Calculated properties

- ScHf2Cu9 [C2/m], Ag substituting for Cu (site 3 of 3), 1 in 27: DFT (r2SCAN) electronic DOS in a window of about ±0.4 eV centered on the Fermi energy 0.758 states/eV per atom
- orthorhombic MgTe [Pmmn, No. 59], (010) surface plane, slab thickness = 21.0 Å: DFT (LDA) CBM depth below vacuum 3.7 eV